## AlGaSb$_2$(001)–LaSi interface
r2SCAN with HSE06 band edges results
remark: this method failed a lab check: a barrier's change between two contacts on one III–V crystal; this method failed a lab check: a barrier's change between two nitrides or other such compounds on Si or Ge
n-type barrier height: 0.09 eV
p-type barrier height: 0.76 eV

## GaN(10$\bar{1}$0)–Au$_3$In interface
r2SCAN with HSE06 band edges results
remark: this method failed its lab check
n-type barrier height: 1.25 eV
p-type barrier height: 1.91 eV

## crystalline NbZrN$_2$ gate on HfO$_2$, with 7 O/nm² at the interface
r2SCAN results
remark: a learned potential made the glass; this method failed its lab check
EWF: 4.671 eV

## Ti$_3$SiC$_2$(0001) contact to 4H-SiC(0001) with interstitial F at the interface, 3.05×10¹⁴ per cm²
HSE06 results
remark: a lone dopant may differ; an idealized interface; the same calculation in r2SCAN failed its lab check on Si and Ge
E(interstitial, bulk 4H-SiC) − E(main interface site): 3.98 eV
E(interstitial at interface) − E(main interface site): 0.00 eV
energy of an interstitial in bulk Ti$_3$SiC$_2$ relative to the main interface site: 0.71 eV

## TiAl(101)/LiF(001) interface
r2SCAN+rVV10 with HSE06 band edges results
n-type barrier height: 4.87 eV

## CaS(100)/ScF$_3$(100) heterostructure
r2SCAN+rVV10 with HSE06 band edges results
valence-band edge of CaS above that of ScF$_3$: 4.51 eV
conduction-band edge of CaS above that of ScF$_3$: -0.89 eV

## Zn(0001)/Ti-terminated Ti$_2$SnC(0001) interface
r2SCAN+rVV10 results
ideal work of separation: 3.39 J/m2
interfacial work of adhesion (bounded above by 2γ of the metal): 1.15 J/m2
contact angle (CA): 0 °
interface spacing: 2.14 Å

## AlGaN$_2$(000$\bar{1}$)–TaPt$_2$ interface
r2SCAN with HSE06 band edges results
remark: this method failed its lab check
n-type barrier height: 2.29 eV
p-type barrier height: 1.89 eV

## hexagonal MoS$_2$(0001) with a SiGe(110) overlayer
r2SCAN+rVV10 results
ideal work of separation: 0.27 J/m2
shortest interatomic distance across the interface: 3.08 Å
interfacial dipole shift: -0.16 eV

## F-terminated diamond(111)–Ta$_3$Sn interface
r2SCAN with HSE06 band edges results
remark: this method failed its lab check
n-type barrier height: 0.84 eV
p-type barrier height: 4.45 eV

## ZnO(000$\bar{1}$)–NbO interface
r2SCAN results
specific interface energy γ$_i$: -4.00 J/m2

## SiGe(110) with a ZnTe(110) overlayer
r2SCAN+rVV10 results
ideal work of separation: 1.14 J/m2
shortest interatomic distance across the interface: 2.36 Å
interfacial dipole shift: -0.57 eV

## LiF(100) with a rhombohedral MoS$_2$(0001) overlayer
r2SCAN+rVV10 results
ideal work of separation: 0.30 J/m2
shortest interatomic distance across the interface: 2.97 Å
interfacial dipole shift: 0.12 eV

## Si(111)–Er$_3$Si$_5$ interface, with Bi segregated at the interface
r2SCAN with HSE06 band edges results
remark: this method failed its lab check; 4f levels left out
n-type barrier height: 0.05 eV
p-type barrier height: 1.07 eV

## RuSi(100) with a ZnSiO$_3$(110) overlayer
r2SCAN+rVV10 results
ideal work of separation: 1.34 J/m2
shortest interatomic distance across the interface: 1.75 Å
interfacial dipole shift: 0.56 eV

## InAs$_{1-x}$Sb$_x$ (x = 0.375)/Al$_x$Ga$_{1-x}$Sb (x = 0.1875) heterojunction on GaSb(001)
HSE06 with spin–orbit coupling results
remark: a layer has next to no gap
conduction-band edge of Al$_{0.1875}$Ga$_{0.8125}$Sb above that of InAs$_{0.625}$Sb$_{0.375}$: 0.873 eV
valence-band edge of InAs$_{0.625}$Sb$_{0.375}$ above that of Al$_{0.1875}$Ga$_{0.8125}$Sb: -0.095 eV
calculated band gap of InAs$_{0.625}$Sb$_{0.375}$: 0.022 eV
calculated band gap of Al$_{0.1875}$Ga$_{0.8125}$Sb: 0.800 eV

## amorphous SiO2/largely crystalline HfO2 with an oxide layer of 75% Al and 25% Gd
r2SCAN with HSE06's opening results
remark: a learned potential made the glass; 4f levels left out
calculated VBM-to-CBM gap of the slab: 4.996 eV

## crystalline Zr$_3$TiN$_4$ gate on ZrO$_2$, with 4.5 O/nm² at the interface
r2SCAN results
remark: a learned potential made the glass
work function Φ of the detached electrode: 5.425 eV

## ZrTe$_2$(0001) with a Ti$_5$Al$_2$C$_3$(0001) overlayer
r2SCAN+rVV10 results
ideal work of separation: 2.07 J/m2
shortest interatomic distance across the interface: 2.68 Å
contact potential difference V$_{CPD}$: -0.15 eV

## crystalline IrTa gate on HfO$_2$, with 4.5 O/nm² at the interface
r2SCAN results
remark: a learned potential made the glass
work function Φ of the detached electrode: 5.426 eV
ideal work of separation with unrelaxed surfaces: 4.016 J/m2

## Pd(001) on C(001) (diamond structure)
r2SCAN+rVV10 results
interface spacing: 1.81 Å

## ZnSe$_{1-x}$Te$_x$ (x = 0.6875)/MgSe$_{1-x}$Te$_x$ (x = 0.0625) heterojunction on InP(001)
HSE06 with spin–orbit coupling results
conduction-band edge of MgSe$_{0.9375}$Te$_{0.0625}$ above that of ZnSe$_{0.3125}$Te$_{0.6875}$: -0.004 eV
valence-band edge of ZnSe$_{0.3125}$Te$_{0.6875}$ above that of MgSe$_{0.9375}$Te$_{0.0625}$: 1.333 eV
calculated band gap of ZnSe$_{0.3125}$Te$_{0.6875}$: 1.854 eV
calculated band gap of MgSe$_{0.9375}$Te$_{0.0625}$: 3.183 eV

## crystalline Au3Ta on amorphous ZrO2 with 4.5 O/nm² between them
r2SCAN with HSE06 band edges results
remark: a learned potential made the glass; doubtful
p-type barrier height: 3.098 eV

## FeCo(110) with a trigonal La$_2$O$_3$(01$\bar{1}$1) (distorted by relaxation) overlayer
r2SCAN+rVV10 results
remark: an idealized interface; this method failed its lab check
relaxed-ion inverse interface capacitance: 0.0 m²/F
relaxed-ion EOT penalty: 0.0 Å